First-principles data

| formula | symmetry | system | functional | remark | maximum zone-center phonon frequency (no LO-TO splitting) [cm-1] |
|---|---|---|---|---|---|
| FeGaLa2O6 | R-3 | - | r2SCAN | not the ground state; without LO-TO splitting | 701 |
| LN-type zinc tin trioxide | - | +2.25% uniaxial deformation along [0001], cell otherwise fixed | r2SCAN | without LO-TO splitting | 679 |